Simulation summary

cotunnite HfO2 in Pnma, Lu substituting for Hf, 1 in 8 by HSE06 => computed width of the largest electronic gap close to EF 4.808 eV, computed energy separation between the highest filled and lowest empty states 0.000 eV; vs lab value: undoped HfO2 (phase not stated): band gap = 5.5 eV (approximate)
Sc2Se in P-3m1, neutral Se vacancy (VSe), 27-atom cell, Se-rich by HSE06 (remark: doubtful: it includes the strain energy of another functional's geometry) => ΔEf 4.19 eV